DFT results

crystal, symmetry, case, theory, remark, result
tetragonal Ga2SSe2, I4_1md, -, r2SCAN meta-GGA, -, lattice constant a 7.006 Å; lattice constant c 11.27 Å
monoclinic AlGa2Te3, C2/m, -, HSE06+D3, -, lattice constant a 17.94 Å; lattice constant b 4.091 Å; lattice constant c 10.68 Å; density 4.865 g/cm³; mean distance to the nearest neighbour 2.561 Å; β of the conventional cell 106.9 °
tetragonal Cu4LaRh2, I4/mmm, -, r2SCAN meta-GGA, -, lattice constant a 6.388 Å; lattice constant c 5.198 Å
tetragonal Cr4MnS8Zn, I-4m2, "titanium-for-chromium substitution (Ti_Cr), 1 in every 8 substituted", r2SCAN meta-GGA, -, lattice constant a 7.124 Å; lattice constant c 10.06 Å; mean distance from the doped site to its 6 nearest neighbours 2.470 Å; change in volume per atom 0.770 %
monoclinic Ni5Pt6Si, C2/m, -, r2SCAN meta-GGA, "doubtful: the run may have ended in a false, metastable or unconverged electronic or spin state", lattice constant a 3.865 Å; lattice constant b 11.60 Å; lattice constant c 7.033 Å
trigonal Co5Fe2Ni3, P3m1, "platinum-for-cobalt substitution (Pt_Co) (site 5 of 5), Pt doping level: 5%", DFT (PBEsol), -, lattice constant a 2.468 Å; lattice constant c 20.19 Å; mean distance from the doped site to its 12 nearest neighbours 2.489 Å; change in volume per atom 1.809 %
D022 TaPd3, I4/mmm, "Re substituting for Pd (site 1 of 2), 1 in 27", r2SCAN meta-GGA, -, lattice constant a 3.892 Å; lattice constant c 8.033 Å; mean distance from the doped site to its 12 nearest neighbours 2.766 Å; change in volume per atom 0.209 %
monoclinic LuO8Ta2Y, C2, -, r2SCAN meta-GGA, -, lattice constant a 6.966 Å; lattice constant b 10.91 Å; lattice constant c 5.052 Å